Q: What does r2SCAN meta-GGA give for a Ga vacancy near the interface of SiO2 on the polar faces of GaN (3.3 Å into the GaN from interface 1, the Ga face, (0001), of GaN against SiO2) (remark: one site in one model; shallow levels aren't counted; the defect moves or rebonds away from this site)?
A: The equilibrium charge state with E<sub>F</sub> = E<sub>VBM</sub> of GaN is 3 e and the most stable defect charge when the Fermi energy is at the bottom of the GaN conduction band is -3 e.